crystal & symmetry & system & method & calculated band gap [eV] \\
\hline
Au$_{3}$Cu$_{5}$ & Cmmm, no. 65 & under an applied pressure of 6 GPa & BEEF-vdW & 0.00 \\